crystal & space group & system & method & remark & result \\
\hline
Zn$_2$ZrSc & #225 & - & GGA-PBEsol & - & DOS near E$_F$ (about ±0.4 eV) 0.834 states/eV per atom \\
FeNi4Zn3 & P4/mmm & Ag substituting for Ni (next to 4 Fe, 4 Ni and 4 Zn), 25% Ag & HSE06 hybrid DFT & doubtful: it relaxed to a cell whose proportions differ from the given one's by over 8% & DOS near E$_F$ (about ±0.4 eV) 0.256 states/eV per atom; spin polarization near the Fermi level -15.11 %; total magnetization of the cell 4.057 μB; largest on-site spin moment 3.400 μB \\
PdAsS & #198 & Te$_{\mathrm{S}}$, 1 in 8 & HSE03 & - & DOS near E$_F$ (about ±0.4 eV) 0.356 states/eV per atom \\
AlIn$_5$N$_5$As & #1 & - & r2SCAN+D3(BJ) & - & DOS near E$_F$ (about ±0.4 eV) 0.062 states/eV per atom \\
1T-TaS2 & P-3m1 & - & r2SCAN meta-GGA & - & DOS near E$_F$ (about ±0.4 eV) 0.454 states/eV per atom \\
In$_2$NiY$_6$ & #189 & Lu$_{\mathrm{Y}}$ (14-fold site), 1 in 18 & r2SCAN+SOC & - & DOS near E$_F$ (about ±0.4 eV) 1.205 states/eV per atom \\
PtCr & #123 & Cr$_{\mathrm{Pt}}^{0}$, 32-atom cell & r2SCAN meta-GGA & not the ground state; doubtful & DOS near E$_F$ (about ±0.4 eV) 0.846 states/eV per atom; spin polarization near the Fermi level 40.66 %; total magnetization of the cell 24.39 μB; largest on-site spin moment 2.837 μB \\
ZrCoPt2 & P4/mmm & Cu substituting for Pt, 1 in 16 & r2SCAN+rVV10 & - & DOS near E$_F$ (about ±0.4 eV) 0.375 states/eV per atom; spin polarization near the Fermi level -62.15 %; total magnetization of the cell 6.264 μB; largest on-site spin moment 1.209 μB \\
MoW$_2$TaS$_8$ & #1 & V$_{\mathrm{S}}^{0}$ (site 6 of 8), 24-atom cell & rVV10 & doubtful: the average over energy may be far from the value at the Fermi level itself, and can even change the other way & DOS near E$_F$ (about ±0.4 eV) 0.174 states/eV per atom \\
Sn$_4$AuPd$_2$ & #166 & - & HISS & - & DOS near E$_F$ (about ±0.4 eV) 0.294 states/eV per atom \\
Pt$_3$ZrSe$_5$Te$_3$ & #156 & V$_{\mathrm{Se}}^{0}$ (site 3 of 5), 36-atom cell & HSE06 hybrid DFT & - & DOS near E$_F$ (about ±0.4 eV) 0.248 states/eV per atom \\
AgCu6 & R-3 & - & GGA-PBEsol & - & DOS near E$_F$ (about ±0.4 eV) 0.300 states/eV per atom \\
Ti4GaC3 & P63/mmc & - & GGA-PBEsol & - & DOS near E$_F$ (about ±0.4 eV) 0.262 states/eV per atom \\
Nb$_2$CN & #156 & W$_{\mathrm{Nb}}$ (site 3 of 4), 25% W & GGA-PBEsol & - & DOS near E$_F$ (about ±0.4 eV) 0.393 states/eV per atom \\
Ni$_2$PtCoGe$_2$ & #99 & - & DFT-LDA & - & DOS near E$_F$ (about ±0.4 eV) 0.831 states/eV per atom \\
Al$_{16}$Co$_7$Ti$_6$ & #225 & Rh$_{\mathrm{Co}}$ (site 1 of 2), 1 in 7 & optB88-vdW & - & DOS near E$_F$ (about ±0.4 eV) 0.722 states/eV per atom \\
Sn$_2$PdAu$_3$In$_3$ & #156 & - & GGA-PBEsol & - & DOS near E$_F$ (about ±0.4 eV) 0.350 states/eV per atom \\
Sn$_3$Pt$_2$RhLa$_3$ & #157 & V$_{\mathrm{Sn}}^{0}$, 27-atom cell & r2SCAN meta-GGA & - & DOS near E$_F$ (about ±0.4 eV) 0.484 states/eV per atom \\
Ag2In6Sn & Cm & neutral C interstitial, 27-atom cell & mBEEF & - & DOS near E$_F$ (about ±0.4 eV) 0.390 states/eV per atom \\
La$_8$Sb$_4$AsS$_3$ & #12 & - & r2SCAN meta-GGA & - & DOS near E$_F$ (about ±0.4 eV) 0.380 states/eV per atom; G$_{VRH}$ 37.18 GPa; Hill Young's modulus E$_H$ 93.50 GPa; E$_{mix}$ (ref. La$_8$As$_5$S$_3$ and La$_8$Sb$_5$S$_3$, both R$\bar{3}$m) 18.34 meV per atom; Voigt-Reuss-Hill Poisson ratio ν$_{VRH}$ 0.258; polycrystalline longitudinal sound velocity 4.384 km s⁻¹ \\
PtMo$_2$Ti$_3$ & #65 & - & HSE06 hybrid DFT & - & DOS near E$_F$ (about ±0.4 eV) 0.636 states/eV per atom \\
Cu$_5$Pt$_3$ & #65 & Zn$_{\mathrm{Cu}}$ (site 1 of 3), 1 in 20 & HSE06 hybrid DFT & - & DOS near E$_F$ (about ±0.4 eV) 0.351 states/eV per atom \\
Sn$_6$Rh$_4$La & #121 & - & rev-vdW-DF2 & - & DOS near E$_F$ (about ±0.4 eV) 0.448 states/eV per atom \\
Y2HfN3 & P-3m1 & neutral C interstitial, 24-atom cell & GGA-PBEsol & - & DOS near E$_F$ (about ±0.4 eV) 0.159 states/eV per atom \\
Co$_2$FeS$_4$ & #141 & Cu$_{\mathrm{Fe}}$, 1 in 4 & r2SCAN+rVV10 & - & DOS near E$_F$ (about ±0.4 eV) 0.623 states/eV per atom \\
PbAu$_3$La$_4$ & #25 & - & r2SCAN+rVV10+SOC & - & DOS near E$_F$ (about ±0.4 eV) 0.900 states/eV per atom \\
MoNaCl$_6$ & #148 & Cl$_{\mathrm{i}}^{0}$, 32-atom cell & PBEsol+SOC & - & DOS near E$_F$ (about ±0.4 eV) 0.455 states/eV per atom; total magnetization of the cell 2.977 μB; largest on-site spin moment 0.853 μB; maximum absolute site-resolved orbital moment m$_{orb}$ 0.170 μB \\
RhCu5 & R32 & neutral Cu vacancy (next to 10 Cu and 2 Rh), 24-atom cell & DFT-LDA & - & DOS near E$_F$ (about ±0.4 eV) 0.548 states/eV per atom \\
Nb$_5$Se$_4$ & #87 & - & SCAN+rVV10 & - & DOS near E$_F$ (about ±0.4 eV) 0.505 states/eV per atom \\
Al$_3$GaCo$_3$ & #166 & - & DFT-LDA & - & DOS near E$_F$ (about ±0.4 eV) 0.556 states/eV per atom; spin polarization near the Fermi level 4.99 %; largest on-site spin moment 0.229 μB \\
PdAuSn4 & P4/mmm & - & GGA-PBEsol & - & DOS near E$_F$ (about ±0.4 eV) 0.431 states/eV per atom; G$_{VRH}$ 8.56 GPa; Hill Young's modulus E$_H$ 24.85 GPa; C11 97.85 GPa; C12 86.53 GPa; C13 73.95 GPa \\
Co$_4$WNb & #164 & Zr$_{\mathrm{Nb}}$, 1 in 6 & GGA-PBEsol & - & DOS near E$_F$ (about ±0.4 eV) 1.494 states/eV per atom \\